1. the reaction Ir(cod)(Cp)* → Ir(cyclo[CCH2CH2CHCHCH2CH2CH])(Cp)* + H* on Ir(211) precovered with 5.5 H per nm², 1.82 nm² cell, cod: 1,5-cyclooctadiene: harmonic transition-state theory on r2SCAN+rVV10//rev-vdW-DF2 (remark: the same calculation in rev-vdW-DF2 missed its lab check on clean surfaces' barriers; the barrier may be far too high, as the path may not begin at the reactant's lowest pose; may be too fast, as any rise to the separated fragments isn't counted) log10 of the reaction probability per collision from the gas (300 °C, if the layer doesn't block it) 0.0
2. HCOOH* → HCOO* + H* on Ru(0001) precovered with 2.9 tmm nm⁻², 1.02 nm² cell, tmm: trimethylenemethane: harmonic transition-state theory on RPBE//rev-vdW-DF2 (remark: the barrier may be too high, as the path starts above the reactants' lowest state; any barrier to entering the layer is left out) log10 of the reaction probability per collision from the gas (300 °C, if the layer doesn't block it) -14.4